Simulation summary

SnAg3Y2 [Fmmm]; r2SCAN; enthalpy of formation: -0.41 eV atom⁻¹
LaCsCl4 [Pnma]; r²SCAN+rVV10; enthalpy of formation: -2.71 eV atom⁻¹
Pu2Cl2F3 [C2/m]; r²SCAN+U; enthalpy of formation: -3.39 eV atom⁻¹
KAg3S2 [Fd-3m]; r2SCAN; enthalpy of formation: -0.49 eV atom⁻¹